DFT results

Task: estimate the r²SCAN result for Li2ZnGeS4 [Pmn2_1].
Answer: splitting between the lowest and next conduction bands at the conduction band minimum 0.43 eV, smallest energy separation to the next band among states near the valence band maximum 0.04 eV, effective hole mass mh* along the direction of smallest mass 0.45 m0, maximum eigenvalue of the hole effective-mass tensor 5.88 m0, splitting between the spin-up and spin-down valence band maxima 0.00 eV and separation ΔE between the top valence band and the next lower band at the hole band edge 0.12 eV

Task: estimate the r²SCAN result for a (221) slab of lanthanum beryllium boride La2BeB7 [P4bm].
Answer: surface energy per unit area 1.78 J m-2